The point defect Nᵢ in 4H-silicon carbide in P6₃mc (4H polytype, charge +1, on the C site with 4 Si at 1.88 to 1.90 Å) was studied in DFT (r2SCAN), where its avg. Bader charge (2 C sites, 3.0 Å from defect center) equals -2.73 e, its avg. Bader charge (2 Si sites, 3.0 Å from defect center) equals 2.73 e, its avg. Bader charge (3 C sites, 3.1 Å from defect center) equals -2.71 e and its avg. Bader charge (2 C sites, 3.7 Å from defect center) equals -2.71 e.
Within r²SCAN on r²SCAN+rVV10 geometries, a C atom (bonded to 3 H and O; one of 4 alike) of intact adsorbed Sn(OMe)4 on α-cristobalite SiO₂ (101) with silanol number α_OH = 4.9 nm⁻² (single silanols) (coverage 0.61 per nm²) is found to have a Q_Bader of C (ground state) of 0.52 e, a final-state partial charge on C from Bader analysis, including the charge of the core hole of -0.56 e, an adsorbate Bader electron gain in the core-hole state (overstates charge transfer) of 0.09 and an initial-state C 1s CLS range over like atoms (max − min) of 0.05 eV.
A C atom (in C2H5; bonded to 2 H and C, and to 3 Mo of the surface) of reacted AlEt3 (split into C4H10Al (on Mo) and C2H5 (on Mo)) on pristine molybdenum (110) substrate (coverage 0.89 per nm²) was studied in r²SCAN on r²SCAN+rVV10 geometries (remark: other products may be lower), where its Q_Bader of C (ground state) equals -0.50 e, its final-state partial charge on C from Bader analysis, including the charge of the core hole equals -1.23 e and its adsorbate Bader electron gain in the core-hole state (overstates charge transfer) equals 0.72.
Within r²SCAN on r²SCAN+rVV10 geometries, a C atom (bonded to 3 H and N; C-N 1.48 Å; one of 7 alike) of intact adsorbed Mo(NMe2)4 on amorphous Al₂O₃ surface at a coverage of 7.2 OH per nm² (coverage 0.90 per nm²) (remark: one small patch, and a learned potential made the glass; the surface is metastable, as it has a lower form; at best metastable, as a reacted form is lower) is found to have a Q_Bader of C (ground state) of 0.28 e, a final-state partial charge on C from Bader analysis, including the charge of the core hole of -0.81 e, an adsorbate Bader electron gain in the core-hole state (overstates charge transfer) of 0.08 and an initial-state C 1s CLS range over like atoms (max − min) of 0.44 eV.
A C atom (bonded to H, C and S; one of 2 alike) of intact adsorbed thiophene on hydroxylated (-111) surface of monoclinic HfO₂ with 2.3 terminal and 2.3 bridging OH groups per nm² (coverage 0.76 per nm²) was studied in r²SCAN on r²SCAN+rVV10 geometries, where its Q_Bader of C (ground state) equals -0.23 e, its final-state partial charge on C from Bader analysis, including the charge of the core hole equals -1.26 e and its adsorbate Bader electron gain in the core-hole state (overstates charge transfer) equals 0.13.
A C atom (in C12H10Mo; bonded to H and 2 C, and to Ru of the surface) of reacted Mo(C6H6)2 (split into C12H10Mo (on Ru) and 2 × H (on Ru)) on pristine ruthenium (0001) substrate (coverage 0.99 per nm²) was studied in r²SCAN on r²SCAN+rVV10 geometries (remark: other products may be lower), where its Q_Bader of C (ground state) equals -0.09 e, its final-state partial charge on C from Bader analysis, including the charge of the core hole equals -1.19 e and its adsorbate Bader electron gain in the core-hole state (overstates charge transfer) equals 0.89.
A C atom (in C6H18N3Si; bonded to 3 H and N; C-N 1.45 Å) of reacted SiH(NMe2)3 (split into C6H18N3Si (on Ir) and H (on Ir)) on pristine iridium (111) substrate (coverage 0.98 per nm²) was studied in r²SCAN on r²SCAN+rVV10 geometries (remark: other products may be lower; the hole is probably overscreened in this small cell), where its final-state partial charge on C from Bader analysis, including the charge of the core hole equals -0.74 e and its adsorbate Bader electron gain in the core-hole state (overstates charge transfer) equals 0.53.
Within r²SCAN on r²SCAN+rVV10 geometries, a C atom (bonded to 3 H and Al, and to Ti of the surface; one of 2 alike) of intact adsorbed AlMe3 on bare TiN(100) surface (coverage 0.86 per nm²) is found to have a Q_Bader of C (ground state) of -0.78 e.
Within r²SCAN on r²SCAN+rVV10 geometries, a C atom (bonded to H, N and C, and to Al and Ru of the surface) of intact adsorbed pyridine on bare RuAl(110) (coverage 1.00 per nm²) is found to have a Q_Bader of C (ground state) of 0.14 e, a final-state partial charge on C from Bader analysis, including the charge of the core hole of -0.85 e and an adsorbate Bader electron gain in the core-hole state (overstates charge transfer) of 0.90.
Within r²SCAN on r²SCAN+rVV10 geometries, a C atom (in C3H9Pt; bonded to 3 H and Pt) of reacted Pt(MeCp)Me3 (split into C3H9Pt (on Si and Ti) and C6H7 (on Ti)) on pristine C54 TiSi₂(001) (coverage 0.64 per nm²) (remark: the thin slab distorts; the surface is metastable, as it has a lower form; other products may be lower) is found to have a Q_Bader of C (ground state) of -0.20 e, a final-state partial charge on C from Bader analysis, including the charge of the core hole of -1.07 e and an adsorbate Bader electron gain in the core-hole state (overstates charge transfer) of 0.75.
A C atom (bonded to H and 2 C; one of 3 alike) of intact adsorbed pyridine on bare Al(111) (coverage 0.91 per nm²) was studied in r²SCAN on r²SCAN+rVV10 geometries (remark: a charge-transfer final state, so the main line may lie higher), where its final-state partial charge on C from Bader analysis, including the charge of the core hole equals -1.26 e and its adsorbate Bader electron gain in the core-hole state (overstates charge transfer) equals 0.98.
Within r²SCAN on r²SCAN+rVV10 geometries, a C atom (in C6H10; bonded to 2 H and 2 C; one of 2 alike) of reacted 3-hexyne (inserted into a surface Si-Si bond) on OH/H-terminated Si(100)-(2×1) (one of each per dimer, all OH on the same side of the dimer row) (coverage 0.85 per nm²) (remark: other products may be lower) is found to have a Q_Bader of C (ground state) of 0.02 e, a final-state partial charge on C from Bader analysis, including the charge of the core hole of -1.07 e, an adsorbate Bader electron gain in the core-hole state (overstates charge transfer) of 0.26 and an initial-state C 1s CLS range over like atoms (max − min) of 0.05 eV.
Within r²SCAN on r²SCAN+rVV10 geometries, a C atom (bonded to 3 H and Si; C-Si 1.86 Å; one of 5 alike) of intact adsorbed SiMe3(NHSiMe3) on pristine am-InGaZnO₄ surface (coverage 0.86 per nm²) (remark: one small patch, and a learned potential made the glass; a bond of the surface opens) is found to have a Q_Bader of C (ground state) of -0.76 e, a final-state partial charge on C from Bader analysis, including the charge of the core hole of -1.44 e, an adsorbate Bader electron gain in the core-hole state (overstates charge transfer) of 0.11 and an initial-state C 1s CLS range over like atoms (max − min) of 0.23 eV.
A C atom (in C4H10AlO; bonded to 3 H and Al) of the adsorbed product of the step N-H* + AlMe2(OiPr) → N-AlMe(OiPr)* + CH4 on β-Si₃N₄(0001) termination carrying 6.0 NH₂ + 6.0 NH per nm² (coverage 0.67 per nm²) was studied in r²SCAN on r²SCAN+rVV10 geometries (remark: the product may have lower forms), where its Q_Bader of C (ground state) equals -0.59 e, its final-state partial charge on C from Bader analysis, including the charge of the core hole equals -1.31 e and its adsorbate Bader electron gain in the core-hole state (overstates charge transfer) equals 0.13.